Calculated properties

4H-SiC (P63mc), Ta on Si's site, 4H polytype, charge 0, spin 1/2, on the quasi-cubic site of Si, about C1 symmetry, nucleus: Si with 4 C at 1.86 to 1.91 Å, 3.04 Å from the atom with the most spin by hybrid DFT (HSE06) (remark: not fully relaxed) → net spin on the atom (in its Voronoi cell) 0.019 electrons, net s spin on the atom (in its PAW sphere) 0.008 electrons, net p spin on the atom (in its PAW sphere) 0.004 electrons, net d spin on the atom (in its PAW sphere) 0.004 electrons
zinc-blende GaAs (F-43m), Ga on As's site next to N on As's site, charge +1, spin 1/2, about C1 symmetry, nucleus: Ga with 1 N at 2.03 Å, 1 Ga at 2.46 Å and 2 As at 2.54 to 2.58 Å, 2.46 Å from the atom with the most spin by PBEsol on HSE06 geometries → net spin on the atom (in its Voronoi cell) 0.040 electrons
monoclinic hafnia, Ir incorporated on the Hf sublattice, charge -2, spin 1/2, about C1 symmetry, nucleus: Hf with 7 O at 2.05 to 2.27 Å and 1 Ir at 2.85 Å, 2.85 Å from the atom with the most spin by DD-PBE0 on HSE06 geometries (remark: this charge is never the stable one) → net spin on the atom (in its Voronoi cell) -0.004 electrons
zinc-blende gallium phosphide (#216), Mg incorporated on the Ga sublattice complexed with a vacancy on the P sublattice, charge -3, spin 1/2, about Cs symmetry, nucleus: Ga with 3 P at 2.42 to 2.51 Å and 1 Mg at 2.95 Å, with the most spin, mean of 2 alike by r²SCAN on HSE06 geometries → net spin on the atom (in its Voronoi cell) 0.202 electrons